Computed values

DFT (PBEsol) run on B1 SrO with 2 substitutional Mg on the Sr sublattice per 16-formula-unit supercell, one SQS realization, zero-stress geometry, s.g. Cm (remark: not checked against measurements) finished: lowest non-acoustic phonon frequency at the gamma point (32-atom cell, LO-TO splitting omitted) = 42 1/cm, maximum zone-center optical frequency ω_max for the 32-atom cell excluding LO-TO splitting = 453 1/cm
DFT (PBEsol) run on BaZrO3 (perovskite, 8 f.u.) with Y-for-Ba substitution (×2) and Ba vacancy (×1), stress-free Pmm2 phase, lowest-energy configuration sampled (remark: not checked against measurements) finished: lowest non-acoustic phonon frequency at the gamma point (39-atom cell, LO-TO splitting omitted) = 62 1/cm, maximum zone-center optical frequency ω_max for the 39-atom cell excluding LO-TO splitting = 777 1/cm
DFT (PBEsol) run on Ruddlesden-Popper phase Sr5Ti4O13 with 1 Pb substituted for Sr in a cell of 2 formula units, P1, zero stress (remark: not checked against measurements) finished: lowest non-acoustic phonon frequency at the gamma point (44-atom cell, LO-TO splitting omitted) = 36 1/cm, maximum zone-center optical frequency ω_max for the 44-atom cell excluding LO-TO splitting = 816 1/cm
DFT (PBEsol) run on BaZrO3 perovskite (2 Ta_Zr + 1 Ba vacancy per 8 f.u.), lowest-energy config. found, stress = 0, SG R-3m (remark: not checked against measurements) finished: lowest non-acoustic phonon frequency at the gamma point (39-atom cell, LO-TO splitting omitted) = 58 1/cm, maximum zone-center optical frequency ω_max for the 39-atom cell excluding LO-TO splitting = 824 1/cm
DFT (PBEsol) run on perovskite BaTiO3 with 2 Na for Ba and 2 Nb for Ti in 8 formula units, one quasi-random cell, stress-free, space group Cm (remark: not checked against measurements) finished: lowest non-acoustic phonon frequency at the gamma point (40-atom cell, LO-TO splitting omitted) = 87 1/cm, maximum zone-center optical frequency ω_max for the 40-atom cell excluding LO-TO splitting = 838 1/cm
DFT (PBEsol) run on a (111) superlattice of rock-salt SrO and BaO, 3 and 1 cation planes in turn, stress-free, space group R-3m (remark: not checked against measurements) finished: lowest non-acoustic phonon frequency at the gamma point (32-atom cell, LO-TO splitting omitted) = 59 1/cm, maximum zone-center optical frequency ω_max for the 32-atom cell excluding LO-TO splitting = 434 1/cm
DFT (PBEsol) run on SrZrO3 perovskite (2 Ga_Zr + 1 O vacancy per 8 f.u.), most stable configuration found, relaxed to zero stress, Amm2 symmetry (remark: not checked against measurements; its symmetry isn't settled; a negative frequency is imaginary) finished: lowest non-acoustic phonon frequency at the gamma point (39-atom cell, LO-TO splitting omitted) = -14 1/cm, maximum zone-center optical frequency ω_max for the 39-atom cell excluding LO-TO splitting = 790 1/cm
DFT (PBEsol) run on NaCl-type MgO supercell (16 f.u.) with 1 Nb and 3 Li substituting for Mg, lowest-energy arrangement found, fully relaxed cell, Fmm2 (remark: not checked against measurements) finished: lowest non-acoustic phonon frequency at the gamma point (32-atom cell, LO-TO splitting omitted) = 164 1/cm, maximum zone-center optical frequency ω_max for the 32-atom cell excluding LO-TO splitting = 714 1/cm
DFT (PBEsol) run on B1 BaO with 4 substitutional Ca on the Ba sublattice per 16-formula-unit supercell, single stress-free SQS cell, P1 (remark: not checked against measurements) finished: lowest non-acoustic phonon frequency at the gamma point (32-atom cell, LO-TO splitting omitted) = 47 1/cm, maximum zone-center optical frequency ω_max for the 32-atom cell excluding LO-TO splitting = 413 1/cm
DFT (PBEsol) run on NaCl-type MgO supercell (16 f.u.) with 1 Sc and 1 Li substituting for Mg, lowest-energy config. found, stress = 0, SG I4/mmm (remark: not checked against measurements) finished: lowest non-acoustic phonon frequency at the gamma point (32-atom cell, LO-TO splitting omitted) = 223 1/cm, maximum zone-center optical frequency ω_max for the 32-atom cell excluding LO-TO splitting = 627 1/cm
DFT (PBEsol) run on a (101) superlattice of rutile TiO2 and SnO2, 1 and 3 cation planes in turn, stress-free, space group Pc (remark: not checked against measurements) finished: lowest non-acoustic phonon frequency at the gamma point (48-atom cell, LO-TO splitting omitted) = 94 1/cm, maximum zone-center optical frequency ω_max for the 48-atom cell excluding LO-TO splitting = 753 1/cm